First-principles data

Crystal, Case, Theory, Remark, Result
rutile GeO2, "point defect Tc_{Ge}, charge 0, spin 3/2, about D2h symmetry, nucleus: Tc with 6 O at 1.97 to 1.98 Å, part of the defect and with the most spin", HSE, not checked against measurements, "⁹⁹Tc nuclear quadrupole coupling constant (NQCC), eQV_zz/h -16.1 MHz; EFG asymmetry (Vxx − Vyy)/Vzz 0.61"
antiferrodistortive SrTiO3, "point defect Tc_{Ti}, charge +2, spin 1/2, about C1 symmetry, nucleus: Tc with 6 O at 1.82 to 1.98 Å, part of the defect and with the most spin", DD-PBE0 on HSE06 geometries, not checked against measurements; some of the distortion may be the host's own, "⁹⁹Tc nuclear quadrupole coupling constant (NQCC), eQV_zz/h -9.09 MHz"